Computed values

crystal	space group	theory	result
monoclinic Pt<sub>2</sub>BrCl<sub>5</sub>I<sub>2</sub>	Cm	rVV10	G<sub>H</sub> 10.18 GPa; polycrystalline Young's modulus (Hill) 27.56 GPa; ω<sub>max</sub>(Γ) of the simulation cell 303.5 cm^-1; PtCl<sub>3</sub>I–PtBr<sub>3</sub>I mixing energy (C2/m endmembers as reference) -5.07 meV/atom; polycrystalline Poisson's ratio ν (Hill average) 0.354
triclinic In<sub>6</sub>Te<sub>3</sub>SeS<sub>2</sub>	P1	SevenNet-l3i5+D3(BJ) (machine-learned potential)	G<sub>H</sub> 10.93 GPa; polycrystalline Young's modulus (Hill) 28.20 GPa; ω<sub>max</sub>(Γ) of the simulation cell 240.1 cm^-1; In<sub>2</sub>TeSe–In<sub>2</sub>TeS mixing energy (Cm endmembers as reference) 0.245 meV/atom; polycrystalline Poisson's ratio ν (Hill average) 0.290
rhombohedral MgYScHfO<sub>6</sub>	R3	SevenNet-0 (machine-learned potential)	G<sub>H</sub> 64.91 GPa; polycrystalline Young's modulus (Hill) 169.1 GPa; C<sub>11</sub> 254.2 GPa; C<sub>12</sub> 125.9 GPa; C<sub>13</sub> 87.27 GPa; C<sub>33</sub> 196.4 GPa
trigonal Nb<sub>5</sub>TiCN<sub>5</sub>	P3m1	PET-OMat-S (machine-learned potential)	G<sub>H</sub> 187.8 GPa; polycrystalline Young's modulus (Hill) 463.9 GPa; C<sub>11</sub> 529.9 GPa; C<sub>12</sub> 162.4 GPa; C<sub>13</sub> 139.3 GPa; C<sub>33</sub> 700.9 GPa